{"formula": "Ga2AlP2Sb", "sg": "P3m1", "case": "(11-20) surface, 4.0 Å film", "xc": "DFT-PBEsol", "average nearest-neighbour interatomic distance [Å]": 2.347, "extent of the slab's atomic coordinates along the surface normal [Å]": 3.052, "minimum distance between any two atoms [Å]": 2.285}